{"formula": "Sc2Zr3C4", "sg": "C2/m, no. 12", "xc": "HSE06 hybrid DFT", "density of states within about 0.4 eV of the Fermi level [states/eV per atom]": 0.282}